First-principles data

According to r2SCAN, nickel digermanide (NiGe2) (C2/m, No. 12) (+3% axial strain in the [100] direction) has a theoretical band gap of 0.00 eV.
According to r2SCAN+D3(BJ), Zr3TiS8 (R-3m, No. 166) (under an applied pressure of 2 GPa) has a theoretical band gap of 0.49 eV.
According to HSE06, BaAs3 (P21/c) has a theoretical band gap of 1.60 eV.
At the HISS level, Co3Pt3Cu (Cm, No. 8) shows a theoretical band gap of 0.00 eV.
At the evGW0@r2SCAN level, Sc3GaAl4N8 (Cm, No. 8) (under biaxial strain of +2% in the (010) plane) shows a theoretical band gap of 4.35 eV.
According to GW (G0W0 from PBE), WC-type vanadium carbide has a theoretical band gap of 0.00 eV. Experimentally, VC (NaCl type, Fm-3m) has a band gap of 0 eV (a metal, no gap).
According to HSE06, ErB2C (Pmma, No. 51) has a theoretical band gap of 0.00 eV.
At the HSE06 level, Sb2SeO6 (Ccce, No. 68) shows a theoretical band gap of 2.70 eV.